amorphous InGaZnO4 (cooled at 270 K/ps), Zn atom (bonded to 5 O; to 4 O without the defect; 2.57 Å from the defect) at interstitial H (charge -1; as a hydroxyl; nearest metals Ga at 2.5 Å, Ga at 2.6 Å, Zn at 2.6 Å, In at 2.7 Å and Ga at 2.8 Å) by HSE06 on r2SCAN geometries (remark: such values missed their lab check; a learned potential made the glass; it may ionize in a larger cell; metals trap two of the electrons, and in HSE06 such forms are almost never as stable as charge +1; includes a lasting rearrangement of the glass) -> ⁶⁷Zn NMR quadrupolar coupling parameter C_Q -30.1 MHz